{"formula": "β-LiSn", "xc": "DFT (r2SCAN)", "magnetic moment [μB per atom]": 0.00}
{"formula": "Ga(NH2)F2", "sg": "Amm2", "xc": "r2SCAN+rVV10", "magnetic moment [μB per atom]": 0.00}